Calculated properties

With HSE06 on r²SCAN geometries, we obtain for O_i at the Frank partial (vacancy type) in silicon [Fd-3m] (Burgers vector 1/3⟨111⟩, line along ⟨110⟩, fault plane (111), core structure: 5/7 ring, with every atom fourfold, one defect per 15.4 Å of line) (remark: the same calculation in r2SCAN missed its lab check) a defect–dislocation interaction energy at defect charge q = 0, with attraction counted as positive of 1.43 eV.

With DFT (r2SCAN), we obtain for Cu on Si's site at the Si core of the basal 90° Shockley partial in SiC [P63mc] (4H polytype, Burgers vector 1/3⟨1-100⟩, line along ⟨11-20⟩, glide plane (0001), core structure: glide set, with the single-period reconstruction, one defect per 12.3 Å of line) (remark: this method missed its lab check in Si) a binding energy to the dislocation (positive = attractive) at a Fermi level 0.51 eV above the VBM of 3.27 eV and a binding energy to the dislocation (positive = attractive) at a Fermi level 2.07 eV above the VBM of 2.35 eV.